First-principles data

[MS-B86bl] A15 V3Ir in Pm-3n, Ge_Ir, 1-in-8 replacement: density of states within about 0.4 eV of the Fermi level = 0.784 states/eV per atom
[PET-OMAD-S (machine-learned potential)] ZnAlSbTe in R3m: shear modulus (Hill average) = 26.81 GPa, Young's modulus (Hill average) = 68.05 GPa, elastic constant C11 = 88.72 GPa, elastic constant C12 = 31.09 GPa, elastic constant C13 = 25.86 GPa, elastic constant C33 = 98.72 GPa